r²SCAN predicts that gadolinium-doped wurtzite AlN (33.3% of cation sites) (relaxed lattice parameters and positions (zero stress), one Al32Gd16N48 SQS, no configurational averaging) has a longitudinal sound speed along c at open circuit of 6.92 km/s.
r²SCAN gives wurtzite AlN with hafnium substituted on 6.25% of cation sites and a compensating cation-vacancy concentration of 2.08% of cation sites ((0001) film, +1% biaxial strain, one Al44Hf3N48 SQS) (remark: not checked against measurements) a longitudinal sound speed along c at open circuit of 9.41 km/s.
r2SCAN+rVV10 predicts that lanthanum-doped wurtzite GaN (33.3% of cation sites) ((0001) film, +2% biaxial strain, one Ga32La16N48 SQS) (remark: not checked against measurements) has a longitudinal sound speed along c at open circuit of 5.52 km/s.
r²SCAN predicts that Zn-doped wurtzite GaN with 12.5% cation substitution and compensating N vacancies on 4.17% of N sites (relaxed lattice parameters and positions (zero stress), one Ga42Zn6N46 SQS, no configurational averaging) (remark: not checked against measurements) has a longitudinal sound speed along c at open circuit of 7.68 km/s.
HSE06 gives antimony-doped wurtzite AlN (8.33% of cation sites) (relaxed lattice parameters and positions (zero stress), one Al44Sb4N48 SQS, no configurational averaging) a longitudinal sound speed along c at open circuit of 9.75 km/s.
PBEsol gives wurtzite AlN with Zr on 12.5% of the cation sites and compensating vacancies on 4.17% of the cation sites (stress-free, one quasi-random Al40Zr6N48 cell) a longitudinal sound speed along c at open circuit of 8.95 km/s.
PBEsol predicts that Be-Hf co-doped wurtzite AlN with 12.5% Be and 12.5% Hf on the cation sites (relaxed lattice parameters and positions (zero stress), one Al36Be6Hf6N48 SQS, no configurational averaging) has a longitudinal sound speed along c at open circuit of 8.30 km/s.
r2SCAN+rVV10 predicts that wurtzite-phase ZnO in which selenium occupies 2.08% of the anion positions (σ = 0, Zn48O47Se supercell) (remark: not checked against measurements) has a longitudinal sound speed along c at open circuit of 6.43 km/s.
PBEsol predicts that wurtzite Al0.67Sc0.33N with Ga on 16.7% of the cation sites ((0001) film at -2% biaxial strain, one quasi-random Al24Sc16Ga8N48 cell) (remark: not checked against measurements) has a longitudinal sound speed along c at open circuit of 8.42 km/s.
r²SCAN predicts that wurtzite GaN with Be on 12.5% of the cation sites and Si on 12.5% of the cation sites (stress-free, one quasi-random Ga36Be6Si6N48 cell) (remark: not checked against measurements) has a longitudinal sound speed along c at open circuit of 8.43 km/s.
PBEsol gives wurtzite Ga0.75Sc0.25N with La on 8.33% of the cation sites (stress-free, one quasi-random Ga32Sc12La4N48 cell) (remark: not checked against measurements) a longitudinal sound speed along c at open circuit of 6.56 km/s.
HSE06 predicts that Ca-Ti co-doped wurtzite GaN with 16.7% Ca and 16.7% Ti on the cation sites (relaxed lattice parameters and positions (zero stress), one Ga32Ca8Ti8N48 SQS, no configurational averaging) (remark: not checked against measurements) has a longitudinal sound speed along c at open circuit of 7.08 km/s.
r2SCAN+rVV10 gives beryllium-doped wurtzite ZnO (16.7% of cation sites) (relaxed lattice parameters and positions (zero stress), one Zn40Be8O48 SQS, no configurational averaging) (remark: not checked against measurements) a longitudinal sound speed along c at open circuit of 6.87 km/s.
r2SCAN+rVV10 gives wurtzite-phase GaN in which phosphorus occupies 4.17% of the anion positions (σ = 0, Ga48P2N46 supercell) (remark: not checked against measurements) a longitudinal sound speed along c at open circuit of 8.08 km/s.
r2SCAN+rVV10 gives lanthanum-doped wurtzite GaN (8.33% of cation sites) ((0001) film, +2% biaxial strain, one Ga44La4N48 SQS) (remark: not checked against measurements) a longitudinal sound speed along c at open circuit of 7.32 km/s.
LDA predicts that Li-Sc co-doped wurtzite ZnO with 25% Li and 25% Sc on the cation sites (relaxed lattice parameters and positions (zero stress), one Zn24Li12Sc12O48 SQS, no configurational averaging) (remark: not checked against measurements) has a longitudinal sound speed along c at open circuit of 6.02 km/s.
LDA predicts that wurtzite AlN with Si on 18.8% of the cation sites and compensating vacancies on 6.25% of the cation sites (stress-free, one quasi-random Al36Si9N48 cell) has a longitudinal sound speed along c at open circuit of 10.53 km/s.
LDA gives wurtzite ZnO with 4.17% uncompensated vacancies on the oxygen sublattice (σ = 0, Zn48O46 supercell) (remark: not checked against measurements) a longitudinal sound speed along c at open circuit of 6.25 km/s.
r²SCAN gives Sr-Si co-doped wurtzite AlN with 12.5% Sr and 12.5% Si on the cation sites (relaxed lattice parameters and positions (zero stress), one Al36Sr6Si6N48 SQS, no configurational averaging) a longitudinal sound speed along c at open circuit of 9.62 km/s.
HSE06 gives Zn-Mo co-doped wurtzite GaN with 6.25% Zn and 2.08% Mo on the cation sites (relaxed lattice parameters and positions (zero stress), one Ga44Zn3MoN48 SQS, no configurational averaging) (remark: not checked against measurements) a longitudinal sound speed along c at open circuit of 7.85 km/s.
PBEsol gives wurtzite ZnO with Mg on 33.3% of the cation sites ((0001) film at 0% biaxial strain, one quasi-random Zn32Mg16O48 cell) (remark: not checked against measurements) a longitudinal sound speed along c at open circuit of 6.70 km/s.
HSE06 predicts that Sr-Hf co-doped wurtzite AlN with 4.17% Sr and 4.17% Hf on the cation sites (relaxed lattice parameters and positions (zero stress), one Al44Sr2Hf2N48 SQS, no configurational averaging) has a longitudinal sound speed along c at open circuit of 9.68 km/s.
HSE06 gives wurtzite Al0.75Sc0.25N with zirconium substituted on 18.8% of cation sites and a compensating cation-vacancy concentration of 6.25% of cation sites (relaxed lattice parameters and positions (zero stress), one Al24Sc12Zr9N48 SQS, no configurational averaging) a longitudinal sound speed along c at open circuit of 7.55 km/s.
r2SCAN+rVV10 predicts that Mg-Si co-doped wurtzite GaN with 16.7% Mg and 16.7% Si on the cation sites ((0001) film, -2% biaxial strain, one Ga32Mg8Si8N48 SQS) (remark: not checked against measurements) has a longitudinal sound speed along c at open circuit of 8.75 km/s.